{"formula": "MoO2I2", "sg": "No. 15", "case": "pressurized to 4 GPa", "xc": "vdW-DF-cx", "electronic DOS in a window of about ±0.2 eV centered on the Fermi energy [states/eV per atom]": 0.215}
{"formula": "rock salt ZnS", "sg": "No. 225", "xc": "LDA (VWN)", "electronic DOS in a window of about ±0.2 eV centered on the Fermi energy [states/eV per atom]": 0.275, "mean Fermi velocity ⟨v_F⟩ [10⁵ m/s]": 3.742}
{"formula": "barium rhodium silicide (BaRhSi2)", "sg": "No. 166", "xc": "SOGGA11", "electronic DOS in a window of about ±0.2 eV centered on the Fermi energy [states/eV per atom]": 0.659, "mean Fermi velocity ⟨v_F⟩ [10⁵ m/s]": 3.980, "Drude ħω_p (rms average over x, y and z) [eV]": 4.427, "ab-plane unscreened plasma frequency [eV]": 5.061, "ħω_p,c [eV]": 2.748, "directionally averaged resistivity–mean free path product [10⁻¹⁶ Ω m²]": 13.74}
{"formula": "lutetium niobium germanide (LuNbGe4)", "sg": "No. 38", "xc": "r2SCAN", "electronic DOS in a window of about ±0.2 eV centered on the Fermi energy [states/eV per atom]": 0.220}
{"formula": "Ti-Mo-Co compound Ti4MoCo3", "sg": "No. 123", "xc": "rVV10", "electronic DOS in a window of about ±0.2 eV centered on the Fermi energy [states/eV per atom]": 1.018}
{"formula": "hafnium tungsten nitride (HfW2N)", "sg": "No. 65", "xc": "HSE06", "electronic DOS in a window of about ±0.2 eV centered on the Fermi energy [states/eV per atom]": 0.507, "mean Fermi velocity ⟨v_F⟩ [10⁵ m/s]": 4.206}
{"formula": "Y-Ti-Rh compound Y2TiRh3", "sg": "No. 123", "case": "lattice parameters set to Sc2TiRh3 values", "xc": "SCAN+rVV10", "electronic DOS in a window of about ±0.2 eV centered on the Fermi energy [states/eV per atom]": 0.624}
{"formula": "TiAg2Al", "sg": "Fm-3m", "xc": "HSE06", "electronic DOS in a window of about ±0.2 eV centered on the Fermi energy [states/eV per atom]": 0.410, "mean Fermi velocity ⟨v_F⟩ [10⁵ m/s]": 5.385}